Computed values

With DFT-PBE, we obtain for a neutral Si-on-Ge antisite (site 3 of 8) in Ge2Si (P3m1) (36-atom cell, Si-rich) a defect formation energy of 0.07 eV. Calculations on a neutral missing Pt atom in PtNiTe2 (R3m, no. 160) (in-plane strain: +1.5% biaxial, plane: (0001), cell size: 28 atoms, μi = μi(pure element)) with rev-vdW-DF2 yield a defect formation energy of 1.29 eV. With DFT-PBE, we obtain for a neutral Zn antisite on the Si site in zinc metasilicate ilmenite (40-atom supercell, elemental reference states) a defect formation energy of 7.16 eV. Calculations on a neutral Al antisite on the P site (site 2 of 2) in Al6P2AsSb3 (Pmm2, no. 25) (24-atom supercell, elemental reference states) with DFT-r2SCAN yield a defect formation energy of 3.87 eV. With PET-OMat-S (machine-learned potential), we obtain for a neutral Ag antisite on the Re site in ReAg2Cl6 (R-3, no. 148) (36-atom supercell, elemental reference states) (remark: not the ground state; doubtful: it includes the strain energy of another functional's geometry) a defect formation energy of 1.29 eV. With DFT-PBE, we obtain for the neutral Ga self-interstitial in In2Ga5AlN8 (Pm, no. 6) (32-atom supercell, elemental reference states) a defect formation energy of 6.28 eV. With DFT (LDA), we obtain for neutral F at an interstitial site in rutile tin dioxide (24-atom simulation cell, O-rich chemical potentials) a defect formation energy of 0.35 eV. With DFT-r2SCAN, we obtain for a neutral missing Ge atom (site 2 of 2) in K3AuGe4 (Pmmn, no. 59) (32-atom supercell, elemental reference states) (remark: doubtful) a defect formation energy of 1.54 eV.